Simulation summary

r2SCAN+SOC gives orthorhombic Al1 Fe1 Pt1 (Cmcm) an orbital moments (spins along b, Fe) of 0.056 μB, an orbital moments (spins along a, Fe) of 0.056 μB and an orbital moments (spins along a, Al) of -0.006 μB.

r2SCAN+SOC gives tetragonal Cl4 Eu1 Rb2 (I4/mmm) an orbital moments (spins along c, Eu) of -0.003 μB and an orbital moments (spins along a, Eu) of 0.001 μB.

r2SCAN+SOC predicts that Rh2CrGa (P4/mmm) has an orbital moments (spins along c, Cr) of 0.005 μB and an orbital moments (spins along a, Cr) of 0.006 μB.

r2SCAN+SOC gives V2Se3 (C2/c) an orbital moments (spins along [0.55 0 1], V) of -0.022 μB.

r2SCAN+SOC predicts that triclinic C16H20Gd2O20S2 (P-1) has an orbital moments (spins along [1 −0.87 0.29], Gd) of 0.014 μB and an orbital moments (spins along [1 0.98 −0.89], Gd) of 0.014 μB.

r2SCAN+SOC predicts that rhombohedral Mg2 S8 V1 Y3 (R-3m) has an orbital moments (spins along [0.04 −0.04 1], V) of -0.033 μB.

r2SCAN+SOC predicts that orthorhombic Fe10 La1 Si2 (Immm) has an orbital moments (spins along c, La) of -0.012 μB, an orbital moments (spins along c, Si) of -0.003 μB, an orbital moments (spins along b, La) of -0.010 μB and an orbital moments (spins along b, Si) of -0.002 μB.

r2SCAN+SOC gives orthorhombic Ge3 Mn1 Ni2 (Cmmm) an orbital moments (spins along c, Mn) of 0.004 μB and an orbital moments (spins along a, Mn) of 0.018 μB.

r2SCAN+SOC gives hexagonal Fe2 Ta1 (P63/mmc) an orbital moments (spins along c, Ta) of 0.005 μB and an orbital moments (spins along a, Ta) of 0.008 μB.

r2SCAN+SOC predicts that Na2FeTeO6 (R3) has an orbital moments (spins along [−0.01 1 −0.26], Fe) of 0.002 μB and an orbital moments (spins along [0.47 1 0.32], Fe) of 0.015 μB.

r2SCAN+SOC gives tetragonal Al5 Fe1 Y1 (P4/mmm) an orbital moments (spins along c, Fe) of 0.037 μB and an orbital moments (spins along a, Fe) of 0.052 μB.

r2SCAN+SOC predicts that cubic Ni3 O1 Pt1 (Pm-3m) has an orbital moments (spins along c, Ni) of 0.024 μB and an orbital moments (spins along a, Ni) of 0.031 μB.